Simulation summary

gaseous InPhCl2 by PBE0-D3(BJ) => In-L bond length (L bound through C) 2.110 Å, In-L bond length (L bound through Cl) 2.322 Å, IAO charge on the central In 0.98 e, atoms-in-molecules (AIM) charge of the central In atom 1.47 e
gaseous InMe2(SiH3), name: dimethyl(silyl)indium by ωB97X-D3(BJ) => central atom–ligand distance d(In–C) 2.152 Å, indium–silicon distance 2.549 Å, angle C-In-C 117 °, C-In-Si bond angle (min.) 120 °, largest C–In–Si bond angle 123 °
gaseous [InMe2(NMe2)]2 by PBE0-D3(BJ) => In-L bond length (L bound through C) 2.160 Å, In-L bond length (L bound through N) 2.244 Å, IAO charge on the central In 0.95 e, atoms-in-molecules (AIM) charge of the central In atom 1.38 e, intramolecular distance between the two central atoms 3.263 Å
gaseous InMe(NCO), name: (isocyanato)(methyl)indium by ωB97X-D3(BJ) => central atom–ligand distance d(In–C) 2.185 Å, indium–nitrogen distance 2.079 Å, C–In–N angle 111 °
vapor-phase ligand metathesis of In(CH3)3 with Si2H6 giving InH(CH3)2 and CH3SiH2SiH3 by ωB97X-D3(BJ) => In–C bond distance (reacting bond, first reactant) 2.15 Å, Mayer bond order of the reacting In-C bond in the first reactant 1.03, Hirshfeld charge of In in the first reactant 0.60 e, reacting Si-H bond distance in reactant 2 1.49 Å, MBO of the reacting Si–H bond in reactant 2 0.95, q_Hirshfeld(Si) at the reaction site in reactant 2 0.2 e